Simulation summary

| compound | space group | method | result |
|---|---|---|---|
| Y2CuSn6 | Cmmm, No. 65 | DFT (r2SCAN) | Sn 5p electron count per atom (filled states) 2.7; centroid of the occupied Sn 5p PDOS (EF = 0) -3.01 eV |
| SrRhIrGa2 | I-4m2, No. 119 | DFT (r2SCAN) | Rh 4d electron count per atom (filled states) 8.5; centroid of the occupied Rh 4d PDOS (EF = 0) -2.39 eV; Ir 5d electron count per atom (filled states) 8.2; centroid of the occupied Ir 5d PDOS (EF = 0) -2.61 eV; Ga 4s electron count per atom (filled states) 1.2; centroid of the occupied Ga 4s PDOS (EF = 0) -6.97 eV |
| EuAmZrTiO6 | F-43m, No. 216 | r2SCAN+U | O 2p electron count per atom (filled states) 4.9; centroid of the occupied O 2p PDOS (EF = 0) -5.26 eV |
| Cs2LiMn(CN)6 | Fm-3m, No. 225 | DFT (r2SCAN) | Cs 5p electron count per atom (filled states) 6.0; centroid of the occupied Cs 5p PDOS (E_VBM = 0) -8.28 eV; Mn 3d electron count per atom (filled states) 5.5; centroid of the occupied Mn 3d PDOS (E_VBM = 0) -3.25 eV; C 2p electron count per atom (filled states) 2.6; centroid of the occupied C 2p PDOS (E_VBM = 0) -4.34 eV |